First-principles data

[r2SCAN+rVV10 with HSE06 band edges] cubic GaSb (100) on top of proustite Ag3AsS3 (11-20): valence band lineup (film measured from the substrate) = 0.895 eV, conduction band lineup (film measured from the substrate) = -0.267 eV
[r2SCAN+rVV10 with HSE06 band edges] tetragonal BaO2 (110) on top of hexagonal CdS (10-10): valence band lineup (film measured from the substrate) = 0.286 eV, conduction band lineup (film measured from the substrate) = 1.95 eV
[r2SCAN+rVV10 with HSE06 band edges] cubic Ge (111) on top of antifluorite Be2C (111): valence band lineup (film measured from the substrate) = 0.512 eV, conduction band lineup (film measured from the substrate) = -0.726 eV
[r2SCAN+rVV10 with HSE06 band edges] cubic AgBr (100) on top of orthorhombic Ta3N5 (001): valence band lineup (film measured from the substrate) = 0.663 eV, conduction band lineup (film measured from the substrate) = 0.372 eV
[r2SCAN+rVV10 with HSE06 band edges] orthorhombic SrSnO3 (001) on top of cubic CdTe (110): valence band lineup (film measured from the substrate) = -2.51 eV, conduction band lineup (film measured from the substrate) = -0.224 eV
[r2SCAN+rVV10 with HSE06 band edges] P63mc ZnO(11-20) on Pmc21 AlGaN2(100) [wurtzite (11-20)], fit 3: valence band lineup (film measured from the substrate) = -0.614 eV, conduction band lineup (film measured from the substrate) = -2.48 eV
[r2SCAN+rVV10 with HSE06 band edges] rhombohedral Al2O3 (01-12) on top of tetragonal CuInSe2 (101): valence band lineup (film measured from the substrate) = -3.58 eV, conduction band lineup (film measured from the substrate) = 3.87 eV
[r2SCAN+rVV10 with HSE06 band edges] SiO2 (100) [P41212] on top of cubic ZnSe (110): valence band lineup (film measured from the substrate) = -2.35 eV, conduction band lineup (film measured from the substrate) = 2.86 eV
[r2SCAN+rVV10 with HSE06 band edges] cubic NaCl (100) on top of orthorhombic CoAsS (010): valence band lineup (film measured from the substrate) = -2.23 eV, conduction band lineup (film measured from the substrate) = 2.67 eV
[r2SCAN+rVV10 with HSE06 band edges] tetragonal Ba2PbO4 (001) on top of cubic PbS (100): valence band lineup (film measured from the substrate) = -2.34 eV, conduction band lineup (film measured from the substrate) = -0.379 eV
[r2SCAN+rVV10 with HSE06 band edges] monoclinic Y2Si2O7 (110) on top of rhombohedral RbHoS2 (0001) (remark: 4f levels left out): valence band lineup (film measured from the substrate) = -5.24 eV, conduction band lineup (film measured from the substrate) = -1.77 eV
[r2SCAN+rVV10 with HSE06 band edges] cubic ZnSe (110) on top of cubic BaSnO3 (110): valence band lineup (film measured from the substrate) = 2.74 eV, conduction band lineup (film measured from the substrate) = 2.49 eV
[r2SCAN+rVV10 with HSE06 band edges] Pm-3m LaAlO3(110) on P63/mmc WS2(0001): valence band lineup (film measured from the substrate) = -1.75 eV, conduction band lineup (film measured from the substrate) = 1.61 eV
[r2SCAN+rVV10 with HSE06 band edges] rhombohedral CdCl2 (0001) on top of rhombohedral RbYS2 (11-20): valence band lineup (film measured from the substrate) = -3.44 eV, conduction band lineup (film measured from the substrate) = -1.80 eV
[r2SCAN+rVV10 with HSE06 band edges] trigonal CaO2H2 (0001) on top of cubic CdTe (111)A, coincidence cell 2: valence band lineup (film measured from the substrate) = -2.37 eV, conduction band lineup (film measured from the substrate) = 2.48 eV
[r2SCAN+rVV10 with HSE06 band edges] zinc-blende ZnTe (100) on top of hexagonal CdS (10-10): valence band lineup (film measured from the substrate) = 1.17 eV, conduction band lineup (film measured from the substrate) = 1.01 eV
[r2SCAN+rVV10 with HSE06 band edges] rhombohedral InGaZnO4 (11-20) on top of cubic AlP (110): valence band lineup (film measured from the substrate) = -1.54 eV, conduction band lineup (film measured from the substrate) = -0.819 eV
[r2SCAN+rVV10 with HSE06 band edges] P-3m1 MgCl2(0001) on R-3m Sb2Te3(0001): valence band lineup (film measured from the substrate) = -4.22 eV, conduction band lineup (film measured from the substrate) = 2.57 eV
[r2SCAN+rVV10 with HSE06 band edges] monoclinic HfZrO4 (001) [ferroelectric hafnia (100)] on top of cubic BaTe (100): valence band lineup (film measured from the substrate) = -3.08 eV, conduction band lineup (film measured from the substrate) = 0.592 eV
[r2SCAN+rVV10 with HSE06 band edges] cubic LaAlO3 (110) on top of cubic NbRuSb (110): valence band lineup (film measured from the substrate) = -3.25 eV, conduction band lineup (film measured from the substrate) = 0.628 eV
[r2SCAN+rVV10 with HSE06 band edges] orthorhombic P (010) on top of orthorhombic MoO3 (100): valence band lineup (film measured from the substrate) = 3.03 eV, conduction band lineup (film measured from the substrate) = 0.215 eV
[r2SCAN+rVV10 with HSE06 band edges] R-3m B6As(10-11) on Fm-3m MgS(100): valence band lineup (film measured from the substrate) = 1.10 eV, conduction band lineup (film measured from the substrate) = 0.656 eV
[r2SCAN+rVV10 with HSE06 band edges] rock-salt LiF (100) on top of rock-salt LiI (100), coincidence cell 2: valence band lineup (film measured from the substrate) = -4.24 eV, conduction band lineup (film measured from the substrate) = 2.65 eV
[r2SCAN+rVV10 with HSE06 band edges] I41/amd TiO2(101) on Fd-3m MgSc2S4(110): valence band lineup (film measured from the substrate) = -2.25 eV, conduction band lineup (film measured from the substrate) = -1.27 eV
[r2SCAN+rVV10 with HSE06 band edges] R-3c InF3(01-12) on I41/amd TiO2(101): valence band lineup (film measured from the substrate) = -2.18 eV, conduction band lineup (film measured from the substrate) = 0.662 eV
[r2SCAN+rVV10 with HSE06 band edges] orthorhombic TaVO5 (010) on top of rhombohedral InSe (0001): valence band lineup (film measured from the substrate) = -3.40 eV, conduction band lineup (film measured from the substrate) = -1.02 eV
[r2SCAN+rVV10 with HSE06 band edges] cubic LiBr (100) on top of tetragonal HfO2 (001): valence band lineup (film measured from the substrate) = 2.01 eV, conduction band lineup (film measured from the substrate) = 1.84 eV
[r2SCAN+rVV10 with HSE06 band edges] cubic SrF2 (110) on top of cubic KMnF3 (110): valence band lineup (film measured from the substrate) = -2.67 eV, conduction band lineup (film measured from the substrate) = 1.32 eV
[r2SCAN+rVV10 with HSE06 band edges] orthorhombic SrHfO3 (001) on top of α-Ge3N4 (10-10): valence band lineup (film measured from the substrate) = -0.220 eV, conduction band lineup (film measured from the substrate) = 1.70 eV
[r2SCAN+rVV10 with HSE06 band edges] SiO2 (001) [P43212] on top of orthorhombic Ge2ON2 (110): valence band lineup (film measured from the substrate) = -0.920 eV, conduction band lineup (film measured from the substrate) = 2.21 eV
[r2SCAN+rVV10 with HSE06 band edges] zinc-blende ZnTe (110) on top of orthorhombic PbZrO3 (100), coincidence cell 2: valence band lineup (film measured from the substrate) = 0.936 eV, conduction band lineup (film measured from the substrate) = -0.563 eV
[r2SCAN+rVV10 with HSE06 band edges] tetragonal AgTaF6 (001) on top of cubic PbTe (100): valence band lineup (film measured from the substrate) = -2.98 eV, conduction band lineup (film measured from the substrate) = 1.84 eV